{"formula": "slab model of the tetragonal HfO2 (001) surface (P42/nmc, free-standing, 4 cation layers)", "case": "indexing cell: 3.6 × 3.6 × 5.2 Å, adsorbates: none", "xc": "one-shot HSE06 on r²SCAN+rVV10 orbitals and geometries", "remark": "not checked against measurements; it may have no barrier to the lower form; only metastable; the k-mesh can miss a band edge", "IP (average of both sides) [eV]": 8.46, "electron affinity referenced to the mean vacuum level of the two surfaces [eV]": 2.96, "calculated band gap (counting any surface states) [eV]": 5.51}